Simulation summary

crystal	symmetry	case	theory	result
tetragonal WTa2C3	I4/mmm, tetragonal	(001) slab, 13.2 Å film	r2SCAN meta-GGA	mean distance to the nearest neighbour 2.144 Å; distance between the film's outermost nuclei 11.22 Å; shortest distance between two atoms 2.034 Å
trigonal In3Ti9O2	P-3m1, trigonal	-	r2SCAN meta-GGA	density of states within about 0.4 eV of the Fermi level 0.979 states/eV per atom